Computed values

We ran r2SCAN-D4/SMD//B3LYP-D4 on the aqueous oxidation of the Si-Ge bond of SiH3-GeH3 (a cluster model of SiGe) by H2O2 with HF (3 further explicit waters, etchant at 1 mol/L, its parts already together, multistep oxidation) (remark: this method missed its lab check) and found that its Gibbs free energy of association of the separated reactants into the reactant complex at 25 °C is 24.9 kJ/mol, its Gibbs free energy change for forming the intermediate adduct from the separated reactants at 25 °C is 90.7 kJ/mol, its relative Gibbs energy of transition state 2 (separated reactants = 0), Ge–O formation with Si–Ge and O–O cleavage and 2 H transfers, 25 °C is 88.7 kJ/mol and its G(product complex) − G(separated reactants) at 25 °C is -402.1 kJ/mol.

We ran ωB97M-V/C-PCM//B3LYP-D4 on the aqueous cleavage of the Ti-O bond of Ti(OH)3-OTi(OH)3 (a cluster model of TiO2) by oxalic acid (3 further explicit waters, etchant at 1 mol/L, a path on which the metal first binds the new group) (remark: this method missed its lab check; includes the metal's uptake of water; the metal may hold too few waters; forms with a further bridge, which can be much lower, were left out) and found that its Gibbs free energy of association of the separated reactants into the reactant complex at 25 °C is -17.4 kJ/mol, its relative Gibbs energy of TS1 (Ti-O formation, 25 °C, separated reactants taken as zero) is 9.6 kJ/mol, its free-energy difference at 25 °C (first intermediate, with the bond intact and a non-water entering group attached to the metal, minus separated reactants) is -45.2 kJ/mol, its free energy of intermediate 2, with the bond unbroken and a new non-aqua ligand on the metal centre, relative to the isolated reactants at 25 °C is -85.2 kJ/mol, its G(TS3, Ti-O breaking) − ΣG(isolated reactants) at 25 °C is -28.3 kJ/mol and its G(product complex) − G(separated reactants) at 25 °C is -53.8 kJ/mol.

When the reaction in which H₂O₂ in water oxidizes the germanium–selenium bond of the GeSe model cluster GeH₂(OH)-SeGeH₃ (stepwise oxidation mechanism, 3 additional explicit waters, etchant concentration 1 mol/L) is calculated with r2SCAN-D4/SMD//B3LYP-D4 (remark: this method missed its lab check), the Gibbs free energy of association of the separated reactants into the reactant complex at 25 °C is 16.6 kJ/mol, the TS1 free energy relative to the separate reactants at 25 °C (Se-O forms, O-O breaks, 2 H transfers) is 71.6 kJ/mol, the Gibbs energy of the first intermediate relative to the separated reactants (with the bond whole after the oxidant has split, 25 °C) is -93.7 kJ/mol, the free energy of the second transition state (2 hydrogen transfers) with respect to the isolated reactants at 25 °C is -90.6 kJ/mol, the Gibbs energy of the second intermediate relative to the separated reactants (with the bond whole after the oxidant has split, 25 °C) is -113.8 kJ/mol and the Gibbs energy of the third transition state relative to the separated reactants (Ge-O forms, Ge-Se breaks and H transfer, 25 °C) is -96.8 kJ/mol.

When Sn–O bond cleavage in SnF₃-OSn(OH)₃ (a cluster model of SnO₂) by F⁻ in aqueous solution (3 additional explicit H₂O, etchant at 1 mol L⁻¹, path starting with binding of the new group at the metal center) is calculated with ωB97M-V/SMD//B3LYP-D4 (remark: this method missed its lab check; includes the metal's uptake of water; the metal may hold too few waters; forms with a further bridge, which can be much lower, were left out), the Gibbs free energy of association of the separated reactants into the reactant complex at 25 °C is -158.9 kJ/mol, the ΔG at 25 °C from the separated reactants to the first transition state (Sn–F bond formation with hydrogen transfer) is -119.8 kJ/mol, the ΔG(separated reactants → intermediate) at 25 °C, with the bond still intact and a new ligand other than water on the metal is -204.9 kJ/mol and the G(product complex) − G(separated reactants) at 25 °C is -166.2 kJ/mol.

When H₃O⁺-assisted hydrolysis of Si(OSiH₃)F₂–OSiH₃ (a cluster mimicking SiO₂) at the Si–O bond in water (2 additional explicit water molecules, 1 M etchant, associative mechanism) is calculated with DLPNO-CCSD(T)/CBS//B3LYP-D4 plus ωB97M-V/SMD solvation (remark: this method missed its lab check; probably too high, as the hydronium must stay beside the bond), the Gibbs free energy of association of the separated reactants into the reactant complex at 25 °C is 38.0 kJ/mol, the relative Gibbs energy of TS1 (Si-O formation, 25 °C, separated reactants taken as zero) is 83.7 kJ/mol, the ΔG(INT1, adduct) at 25 °C relative to separated reactants is 79.7 kJ/mol, the G(TS2) − G(separated reactants) for H transfer at 25 °C is 83.6 kJ/mol, the second-intermediate free energy referenced to the free reactants (adduct, 25 °C) is 82.1 kJ/mol and the relative Gibbs energy of intermediate 3 (adduct, 25 °C, separated reactants = 0) is 88.0 kJ/mol.

When W–O bond cleavage in WO₂(OH)-OWO₂OH (a cluster model of WO₃) by HF in aqueous solution (3 additional explicit H₂O, etchant at 1 mol L⁻¹, path starting with binding of the new group at the metal center) is calculated with ωB97M-V/C-PCM//B3LYP-D4 (remark: this method missed its lab check; includes the metal's uptake of water; the metal may hold too few waters; forms with a further bridge, which can be much lower, were left out), the Gibbs free energy of association of the separated reactants into the reactant complex at 25 °C is -40.7 kJ/mol, the free-energy difference at 25 °C (first intermediate, with the bond intact and a non-water entering group attached to the metal, minus separated reactants) is -98.0 kJ/mol, the G(TS2) − G(separated reactants) for H transfer at 25 °C is -24.6 kJ/mol, the free energy of intermediate 2, with the bond unbroken and a new non-aqua ligand on the metal centre, relative to the isolated reactants at 25 °C is -75.8 kJ/mol and the G(TS3, W-O breaking) − ΣG(isolated reactants) at 25 °C is -42.0 kJ/mol.

When the reaction of Si(OH)₃–OSi(OH)₃ (model compound for SiO₂) with H₃PO₄ and the H₃O⁺ ion that cleaves the Si–O linkage in water (3 extra explicit H2O, [preassociated etchant] = 1 M, associative mechanism) is calculated with ωB97M-V/SMD//B3LYP-D4 (remark: this method missed its lab check), the Gibbs free energy of association of the separated reactants into the reactant complex at 25 °C is 17.9 kJ/mol, the ΔG at 25 °C from the separated reactants to the first transition state (Si–O bond formation with hydrogen transfer) is 69.4 kJ/mol, the Gibbs free energy change for forming the intermediate adduct from the separated reactants at 25 °C is 38.4 kJ/mol, the Gibbs free energy ΔG at 25 °C of the second transition state, involving cleavage of the Si–O bond and 2 hydrogen transfers, referenced to infinitely separated reactants is 73.3 kJ/mol and the G(product complex) − G(separated reactants) at 25 °C is 36.5 kJ/mol.

We ran PBE0-D3(BJ)/SMD//B3LYP-D4 on H₃O⁺-assisted hydrolysis of Cd(OH)(H₂O)₂–TeH (a cluster mimicking CdTe) at the Cd–Te bond in water (3 extra explicit H2O, [etchant] = 1 M, hydrolysis pathway) (remark: this method missed its lab check; a structure keeps a stray imaginary mode; includes the metal's uptake of water; the metal may hold too few waters) and found that its Gibbs free energy of association of the separated reactants into the reactant complex at 25 °C is -50.6 kJ/mol, its relative free energy of the TS (Cd-O formation and Cd-Te cleavage, separated reactants = 0, 25 °C) is 13.6 kJ/mol and its G(product complex) − G(separated reactants) at 25 °C is -1.0 kJ/mol.

When the aqueous cleavage of the Ge-O bond of Ge(GeH3)2(OH)-OGeH3 (a cluster model of germanium's native oxide) by F⁻ (3 additional explicit water molecules, 1 M etchant, associative mechanism) is calculated with LC-ωPBE-D3(BJ)/SMD//B3LYP-D4 (remark: this method missed its lab check), the Gibbs free energy of association of the separated reactants into the reactant complex at 25 °C is 31.4 kJ/mol, the relative Gibbs energy of TS1 (Ge-F formation, 25 °C, separated reactants taken as zero) is 53.4 kJ/mol, the Gibbs free energy change for forming the intermediate adduct from the separated reactants at 25 °C is 47.0 kJ/mol, the relative Gibbs energy of TS2 (Ge-O cleavage and H transfer, 25 °C, separated reactants = 0) is 83.3 kJ/mol and the G(product complex) − G(separated reactants) at 25 °C is 63.6 kJ/mol.

When the reaction of NH₂OH, via its O atom, with the MoO₃ cluster model MoO₂(OH)-OMoO₂OH that breaks the Mo–O bond in aqueous solution (3 additional explicit H₂O, etchant at 1 mol L⁻¹, path starting with binding of the new group at the metal center) is calculated with ωB97M-V/SMD//B3LYP-D4 (remark: this method missed its lab check; includes the metal's uptake of water; the metal may hold too few waters; forms with a further bridge, which can be much lower, were left out), the Gibbs free energy of association of the separated reactants into the reactant complex at 25 °C is -28.2 kJ/mol, the ΔG at 25 °C from the separated reactants to the first transition state (Mo–O bond formation with hydrogen transfer) is -7.6 kJ/mol, the ΔG(separated reactants → intermediate) at 25 °C, with the bond still intact and a new ligand other than water on the metal is -31.7 kJ/mol, the free energy of the second transition state (Mo–O bond breaking) relative to the isolated reactants at 25 °C is 3.6 kJ/mol and the G(product complex) − G(separated reactants) at 25 °C is -9.2 kJ/mol.

When Si–O bond cleavage in Si(OH)₃-OHf(OH)₃ (hafnium silicate cluster model) by HF₂⁻ in aqueous solution (3 additional explicit water molecules, 1 M etchant, associative mechanism) is calculated with LC-ωPBE-D3(BJ)/SMD//B3LYP-D4 (remark: this method missed its lab check; includes the metal's uptake of water; the metal may hold too few waters; forms with a further bridge, which can be much lower, were left out), the Gibbs free energy of association of the separated reactants into the reactant complex at 25 °C is -54.6 kJ/mol.

We ran ωB97M-V/C-PCM//B3LYP-D4 on H₃O⁺-assisted hydrolysis of TaO(OH)₂–OTaO(OH)₂ (a cluster mimicking Ta₂O₅) at the Ta–O bond in water (2 extra explicit H2O, [etchant] = 1 M, hydrolysis pathway) (remark: this method missed its lab check; includes the metal's uptake of water; the metal may hold too few waters; forms with a further bridge, which can be much lower, were left out) and found that its Gibbs free energy of association of the separated reactants into the reactant complex at 25 °C is -131.7 kJ/mol.

When H₂F₃⁻-induced Si–O bond scission in Si(OSiH₃)(CH₃)₂–OSiH₃ (low-k OSG cluster model) in aqueous solution (3 additional explicit water molecules, 1 M etchant, associative mechanism) is calculated with LC-ωPBE-D3(BJ)/SMD//B3LYP-D4 (remark: this method missed its lab check), the Gibbs free energy of association of the separated reactants into the reactant complex at 25 °C is 35.6 kJ/mol, the Gibbs free energy of the first transition state (Si-F bond formation and 2 H transfers) relative to the separated reactants at 25 °C is 78.2 kJ/mol, the Gibbs free energy change for forming the intermediate adduct from the separated reactants at 25 °C is 70.5 kJ/mol, the free energy of the second transition state (Si–O bond breaking) relative to the isolated reactants at 25 °C is 74.4 kJ/mol and the G(product complex) − G(separated reactants) at 25 °C is 34.8 kJ/mol.

We ran ωB97M-V/SMD//B3LYP-D4 on the oxidation of the Ge–Ge bond in the germanium cluster model Ge(GeH₃)(OH)F–GeH₃ by HO₂⁻ in aqueous solution (stepwise oxidation mechanism, 3 additional explicit waters, etchant concentration 1 mol/L) (remark: this method missed its lab check) and found that its Gibbs free energy of association of the separated reactants into the reactant complex at 25 °C is 1.2 kJ/mol, its relative Gibbs energy of TS1 (Ge-O formation, 25 °C, separated reactants taken as zero) is 20.3 kJ/mol, its Gibbs free energy change for forming the intermediate adduct from the separated reactants at 25 °C is -14.5 kJ/mol and its G(product complex) − G(separated reactants) at 25 °C is -393.4 kJ/mol.

We ran r2SCAN-D4/SMD//B3LYP-D4 on Al–As bond cleavage in Al(OH)₂(H₂O)-AsH₂ (a cluster model of AlAs) by HF in aqueous solution (3 additional explicit H₂O, etchant at 1 mol L⁻¹, path starting with binding of the new group at the metal center) (remark: this method missed its lab check; includes the metal's uptake of water; the metal may hold too few waters) and found that its Gibbs free energy of association of the separated reactants into the reactant complex at 25 °C is -21.7 kJ/mol, its Gibbs free energy of the first transition state (Al-F bond formation and 2 H transfers) relative to the separated reactants at 25 °C is 7.7 kJ/mol, its free-energy difference at 25 °C (first intermediate, with the bond intact and a non-water entering group attached to the metal, minus separated reactants) is -53.7 kJ/mol, its free energy of the second transition state (2 hydrogen transfers) with respect to the isolated reactants at 25 °C is -13.5 kJ/mol, its free energy of intermediate 2, with the bond unbroken and a new non-aqua ligand on the metal centre, relative to the isolated reactants at 25 °C is -65.7 kJ/mol and its G(TS3, Al-As breaking) − ΣG(isolated reactants) at 25 °C is -63.2 kJ/mol.

When Al–N bond cleavage in Al(NH₂)₂(NH₃)-NHAl(NH₂)₂(NH₃) (a cluster model of AlN) by F⁻ in aqueous solution (3 additional explicit H₂O, etchant at 1 mol L⁻¹, path starting with binding of the new group at the metal center) is calculated with PBE0-D3(BJ)/SMD//B3LYP-D4 (remark: this method missed its lab check; includes the metal's uptake of water; the metal may hold too few waters; forms with a further bridge, which can be much lower, were left out), the Gibbs free energy of association of the separated reactants into the reactant complex at 25 °C is -110.9 kJ/mol, the relative Gibbs energy of TS1 (Al-F formation, 25 °C, separated reactants taken as zero) is -48.6 kJ/mol, the free-energy difference at 25 °C (first intermediate, with the bond intact and a non-water entering group attached to the metal, minus separated reactants) is -107.8 kJ/mol, the G(TS2) − G(separated reactants) for H transfer at 25 °C is -72.9 kJ/mol, the free energy of intermediate 2, with the bond unbroken and a new non-aqua ligand on the metal centre, relative to the isolated reactants at 25 °C is -93.2 kJ/mol and the G(TS3, Al-N breaking) − ΣG(isolated reactants) at 25 °C is -68.7 kJ/mol.